Simulation summary

| Crystal | Space group | Case | Functional | Remark | Quadrupole interaction constant eQV_zz/h for zirconium-91 [MHz] |
|---|---|---|---|---|---|
| monoclinic ZrO2 | P21/c | interstitial O next to interstitial O, charge +1, spin 1/2, about C1 symmetry, nucleus: Zr with 8 O at 2.10 to 2.28 Å, 2.22 Å from the atom with the most spin | PBEsol on HSE06 geometries | the sign means little, as η is near 1 | -29.6 |